{"compound": "CdZnSSe", "space_group": "No. 156", "system": "+2.25% [0001]/[11-20] shear strain", "method": "DFT-PBE", "E_strain [meV atom⁻¹]": 0.696, "shear stress τ [GPa]": 0.398}
{"compound": "GaScAl2O6", "space_group": "No. 146", "system": "(11-20) plane strained biaxially by +0.8%", "method": "MACE-MPA-0 (machine-learned potential)", "E_strain [meV atom⁻¹]": 1.314, "average in-plane stress (tensile positive) [GPa]": 2.648}
{"compound": "SiGe", "space_group": "No. 8", "system": "(001) plane strained biaxially by -1.6%", "method": "DFT-PBE", "E_strain [meV atom⁻¹]": 6.856, "average in-plane stress (tensile positive) [GPa]": -3.146}
{"compound": "InGaPAs", "space_group": "Cm", "system": "+1.5% biaxial strain in the (001) plane", "method": "DFT-PBE", "E_strain [meV atom⁻¹]": 3.628, "average in-plane stress (tensile positive) [GPa]": 1.573}
{"compound": "WMoS4", "space_group": "P-6m2", "system": "+1.5% uniaxial strain along [0001]", "method": "rev-vdW-DF2", "E_strain [meV atom⁻¹]": 0.374, "uniaxial stress (tension positive) [GPa]": 0.673}
{"compound": "Sc4AlGaN6", "space_group": "No. 129", "system": "(100) plane strained biaxially by -0.75%", "method": "DFT-PBEsol", "E_strain [meV atom⁻¹]": 1.967, "average in-plane stress (tensile positive) [GPa]": -3.797}
{"compound": "orthorhombic perovskite barium titanate", "system": "ε_biax = +1.5% in the (001) plane, all other strains zero", "method": "SevenNet-l3i5 (machine-learned potential)", "E_strain [meV atom⁻¹]": 5.724, "average in-plane stress (tensile positive) [GPa]": 4.340}
{"compound": "Na2Zn3Te4", "space_group": "No. 215", "system": "ε_biax = +1% in the (111) plane, all other strains zero", "method": "MACE-MPA-0 (machine-learned potential)", "E_strain [meV atom⁻¹]": 1.251, "average in-plane stress (tensile positive) [GPa]": 0.621}
{"compound": "PtPb", "space_group": "P63/mmc", "system": "+1% biaxial strain in the (10-10) plane", "method": "PET-MAD-S 1.6 (machine-learned potential)", "E_strain [meV atom⁻¹]": 1.890, "average in-plane stress (tensile positive) [GPa]": 1.342}
{"compound": "GeSe", "system": "sheet, -2% biaxial strain in its plane", "method": "DFT-PBE", "E_strain [meV atom⁻¹]": 6.509, "avg. in-plane σ_2D (tension > 0) [N/m]": -1.234}
{"compound": "In2GaAlN4", "space_group": "No. 8", "system": "(001) plane strained biaxially by +1%", "method": "SevenNet-l3i5 (machine-learned potential)", "E_strain [meV atom⁻¹]": 2.050, "average in-plane stress (tensile positive) [GPa]": 2.419}
{"compound": "BaSrTi2O6", "space_group": "P4/mmm", "system": "+0.5% uniaxial strain along [001]", "method": "DFT-PBEsol", "E_strain [meV atom⁻¹]": 0.234, "uniaxial stress (tension positive) [GPa]": 1.372}